[DFT (PBEsol)] Ni2GaP [No. 14], (010) facet, film thickness 8.4 Å: γ_surf = 1.5 J/m^2
[SOGGA] Ti2Pt3Zn [C2/m], (100) surface, 8.2 Å film: magnetization M = 0.1 μB per atom
[r2SCAN+rVV10] Ti6Ru5Ir [No. 71], Hf_{Ti} center (next to 2 Ir and 6 Ru), 1 in every 12 substituted: DOS within ~0.4 eV of E_F = 0.441 states/eV per atom
[r2SCAN+D3(BJ)-ATM] MgZn3S2Se2 [No. 156], neutral Se_{S} center (site 2 of 4), vs. pure elements, 64 atoms/cell: energy of formation = 0.3 eV
[PET-OMAD-S (machine-learned potential)] Ti5Se4 [I4/m], (110) surface, 13.6 Å film: γ_surf = 0.7 J/m^2
[revTPSS] TaSnS3Se [No. 156], neutral V_{Se} center, vs. pure elements, 24 atoms/cell (remark: doubtful: it includes the strain energy of another functional's geometry): energy of formation = 2.4 eV
[DFT (PBEsol)] W7Mo [No. 166], neutral V_{W} center (site 1 of 3), supercell size: 32 atoms: DOS within ~0.4 eV of E_F = 0.490 states/eV per atom
[rev-vdW-DF2] Ta2Nb4C3 [No. 8], neutral V_{Nb} center (site 1 of 4), supercell size: 27 atoms: DOS within ~0.4 eV of E_F = 0.513 states/eV per atom
[AM05] Li2CdCoN2 [No. 8]: atomic volume = 11 Å3/atom
[BEEF-vdW] La2PTe [No. 160], (11-20) facet, film thickness 17.0 Å: DOS within ~0.2 eV of E_F = 0.655 states/eV per atom
[PET-OMat-S (machine-learned potential)] Al3GaN2PSb [No. 38]: atomic volume = 17 Å3/atom
[HSE12+SOC] ScAlGe [No. 12], (100) facet, film thickness 8.2 Å (remark: doubtful: it includes the strain energy of another functional's geometry): γ_surf = 1.0 J/m^2